Simulation summary

According to r²SCAN, cesium platinum neptunium oxide (Cs2PtNpO6) in I4/mmm has a density-of-states mass of conduction electrons of 4.8 m0, a N_C (300 K) of 2.6e+20 cm⁻³, an energy offset of the next same-spin conduction band of 0.19 eV, a m_dh* of 28 m0, a N_V (300 K) of 3.7e+21 cm⁻³ and a VB1–VB2 splitting in the spin channel of the VBM of 0.05 eV. According to r2SCAN+rVV10, KCuCl2 in R-3m has a density-of-states mass of conduction electrons of 0.67 m0, a N_C (300 K) of 1.4e+19 cm⁻³, an energy separation between the two lowest conduction bands of 2.86 eV, a hole effective mass of 13 m0, a m_dh* of 21 m0 and a N_V (300 K) of 2.5e+21 cm⁻³. According to r²SCAN, Ag4AuZn2 intermetallic in Pbam has a minimum Zn–Zn interatomic distance of 2.58 angstrom, a shortest Ag–Zn bond length of 2.65 angstrom and a shortest Au–Zn bond length of 2.65 angstrom. At the r²SCAN level, CeIrSb in Pnma shows a net spin moment of 0.0 Bohr magnetons per atom. At the r2SCAN+rVV10 level, cesium lead beryllium chloride (CsPbBeCl5) in C2/c shows an electron occupation of the 5p subshell per cesium atom of 6.0, an occupied Cs 5p band centre relative to the VBM of -6.54 eV, an electron occupation of the 6s subshell per lead atom of 2.0, an occupied Pb 6s band centre relative to the VBM of -6.10 eV, an electron occupation of the 6p subshell per lead atom of 1.2 and an electron occupation of the 3p subshell per chlorine atom of 5.5. According to r2SCAN shifted to the HSE06 gap, erbium cobalt hydride (ErCoH6) in R-3m (remark: 4f levels left out) has a theoretical absorption onset relative to the band gap of 1.12 eV, a direct absorption onset at α = 10 μm⁻¹ of 3.75 eV, an α_direct at λ = 589 nm of 0.00 per μm and an ideal solar cell efficiency for a 0.5 μm thick absorber with direct absorption only of 0.9 %. According to r²SCAN, Ba3Ag4In4 intermetallic in Immm has a real part of the relative permittivity at 633 nm of -10 and an imaginary permittivity ε″ at 633 nm of 8.2. According to r²SCAN, ordered Hf1.5Zr0.5Rh in P4/mmm has an electric field gradient (EFG) V_zz at zirconium nuclei of 6.58 ×10²¹ V/m², an asymmetry parameter of the electric field gradient at Zr of 0.00, a magnitude of the Zr quadrupole coupling constant of 28.0 MHz, a highest NQR transition frequency for Zr of 8.40 MHz, an electric field gradient (EFG) V_zz at rhodium nuclei of -2.99 ×10²¹ V/m² and an asymmetry parameter of the electric field gradient at Rh of 0.00. According to r²SCAN, CuInSn intermetallic in P2_1/m has a minimum Cu–Cu interatomic distance of 2.57 angstrom, a shortest Cu–Sn bond length of 2.68 angstrom and a shortest Cu–In bond length of 2.70 angstrom. According to r²SCAN, ScZnGa in P-6m2 has a bare plasma frequency ω_pl of 5.14 eV, a v_F,rms of 5.65 ×10⁵ m/s, an electrical resistivity times electron MFP of 11.1 ×10⁻¹⁶ Ω m², a plasma frequency along the direction where it is lowest of 4.83 eV, a Drude plasma energy (maximum over directions) of 5.71 eV and a resistivity–mean free path product along the best axis of 8.93 ×10⁻¹⁶ Ω m². At the r²SCAN level, titanium copper gallium nitride (Ti4CuGaN2) in P-6m2 shows a cell volume per atom of 13 Å3/atom. At the r²SCAN level, scandium titanium platinum nitride (Sc2TiPtN) in P4/mmm shows a reflectivity at 450 nm of 41 %, a reflectivity at 550 nm of 47 %, a reflectivity at 633 nm of 43 % and a reflectivity at 650 nm of 42 %. According to r²SCAN, Nb6PtSn intermetallic in Pm-3 has a Nb magnetic moment of 0.11 μB and a Pt magnetic moment of 0.13 μB. At the r²SCAN level, CaCo2B2N in I4/mmm shows a cell volume per atom of 10 Å3/atom. At the r2SCAN+rVV10 level, LiSrBi intermetallic in Pnma shows a m_e* of 0.43 m0. At the r²SCAN level, Y2NiGa intermetallic in P4/mmm shows a C_abs/V of a small sphere in water (400–700 nm) of 16 μm²/μm³ and a C_abs/V of a small sphere in water (700–1350 nm) of 6.8 μm²/μm³. At the r²SCAN level, potassium lithium chromium selenide (KLiCrSe3) in P2_1/m shows a saturation magnetisation μ_0M_s of 0.20 T and a spin polarization at the Fermi level of 38 %. According to HSE, radium ytterbium tantalum oxide (Ra2YbTaO6) in Fm-3m has a theoretical E_g of 4.7 eV. At the r²SCAN level, Ca2La3Pt2 in C2/m shows a shortest La–Pt bond length of 2.95 angstrom and a shortest Ca–Pt bond length of 3.08 angstrom. At the r²SCAN level, YZrNi4 intermetallic in F-43m shows a density of states at the Fermi energy of 0.74 per eV per atom. According to r²SCAN, HfOsBe4 intermetallic in F-43m has an energy above the convex hull of 0.0 meV atom⁻¹, an E_coh of 5.47 eV per atom, a mass per unit volume of 10.31 g cm⁻³ and an energy of formation including the spin-orbit interaction of -0.525 eV per atom. At the r2SCAN+U level, Mn2V3Sb(PO4)6 in P1 shows a VB1–VB2 splitting in the spin channel of the VBM of 0.10 eV and a splitting between the highest spin-up and highest spin-down valence states of 0.07 eV. According to r²SCAN, NiAl3 in Cmcm has a ρλ along the worst axis of 14.9 ×10⁻¹⁶ Ω m². At the r²SCAN level, LaNi4Si4 in I4/m shows an average Bader volume of La of 22.9 Å³, an average Bader volume of Ni of 14.7 Å³ and an average Bader volume of Si of 12.8 Å³. At the r²SCAN level, LaMg2Au4In in R-3m shows an interband part of Im ε(ω) at a photon energy of 0.5 eV of 89, an interband part of Im ε(ω) at a photon energy of 0.75 eV of 53, an interband part of Im ε(ω) at a photon energy of 1 eV of 43, an interband part of Im ε(ω) at a photon energy of 1.25 eV of 29, an interband part of Im ε(ω) at a photon energy of 1.5 eV of 20 and an interband part of Im ε(ω) at a photon energy of 2 eV of 23. According to HSE, CeTi2O6 in C2/c has a theoretical smallest valence-to-conduction band separation at the same k-point of 3.22 eV, a theoretical fundamental gap including spin–orbit effects of 3.08 eV and a theoretical E_g^dir (with SOC) of 3.08 eV. In experiments on CeTi2O6 (C2/m), the band gap is 2.7 eV. At the r²SCAN level, ordered Mg0.5Zn0.5Pd7 in P4/mmm shows a shortest Pd–Zn bond length of 2.73 angstrom, a shortest Mg–Pd bond length of 2.74 angstrom and a minimum Pd–Pd interatomic distance of 2.74 angstrom. At the r2SCAN+U level, sodium copper iron oxide (Na4Cu3FeO8) in R-3m shows a m_e* of 1.50 m0. According to r²SCAN, Zr5In2Si2 in Cmce has an average interband dielectric loss factor ε″ over the 800–2500 nm band of 33. At the r²SCAN level, lithium indium molybdenum oxide (LiInMo2O8) in C2/c shows a magnitude of the In quadrupole coupling constant of 89.4 MHz, a highest NQR transition frequency for In of 14.5 MHz, an electric field gradient (EFG) V_zz at molybdenum nuclei of 10.0 ×10²¹ V/m², an asymmetry parameter of the electric field gradient at Mo of 0.82, a magnitude of the Mo quadrupole coupling constant of 5.34 MHz and a highest NQR transition frequency for Mo of 1.46 MHz. According to r²SCAN, copper palladium telluride (Cu2PdTe4) in Imma has an average QTAIM charge of Cu of 0.22 e, an average QTAIM charge of Pd of -0.11 e and an average QTAIM charge of Te of -0.08 e. At the r2SCAN+rVV10 level, C14H12MnNO3 in P-1 shows an elastic modulus c44 of 6.4 GPa, an elastic modulus c55 of 3.9 GPa, an elastic modulus c66 of 6.0 GPa, an elastic modulus c14 of 0.2 GPa, an elastic modulus c15 of 0.1 GPa and an elastic modulus c16 of 0.2 GPa.